Compound	Symmetry	Method	Result
Ni₂Si	Pnma	r2SCAN	interband ε2 (0.5 eV) 31; interband ε2 (0.75 eV) 34; interband ε2 (1 eV) 38; interband ε2 (1.25 eV) 26; interband ε2 (1.5 eV) 20; interband ε2 (2 eV) 17
elpasolite AgBr₆Cs₂Sc	-	r²SCAN+rVV10	mean Bader charge (Cs) 0.86 e; mean Bader charge (Ag) 0.57 e; mean Bader charge (Sc) 1.91 e; mean Bader charge (Br) -0.70 e
CeCoKSe₃	Cmcm	r²SCAN+rVV10	states at the Fermi level per eV per atom of its element (Ce 5d) 0.052; states at the Fermi level per eV per atom of its element (Ce 4f) 2.09; states at the Fermi level per eV per atom of its element (Co 3d) 0.20; states at the Fermi level per eV per atom of its element (Se 4p) 0.016
NaNp2F7	C2/m	r2SCAN	volume 16.0 Å³/atom
H₇K₂Mo	C2/c	r2SCAN	other spins edge below the valence band top 1.71 eV; other spins edge above the conduction band bottom 1.51 eV
Y6Se5	C2/m	r²SCAN+rVV10	width of hyperbolic range 0.00 eV; mean interband ε2 from 800 to 2500 nm 37
HgO₆V₂	Pbca	r2SCAN	distance to the next valence band 0.05 eV
C₆H₇NS	Pc	r²SCAN+rVV10	formation energy -0.06 eV/atom
CrMo₂V₅	Pbam	r2SCAN	formation energy 0.02 eV/atom
Na₃PuS₆Y₂	C2/m	r2SCAN	formation energy -2.08 eV/atom
Ag₂CaF₈Ru	P2/m	r2SCAN	bulk modulus 32 GPa
LaCuS2	P21/c	r2SCAN	electron mass (along b) 0.50 m_e; electron mass (at 26° from the normal to the ab plane) 0.60 m_e; electron mass (at 26° from a) 1.8 m_e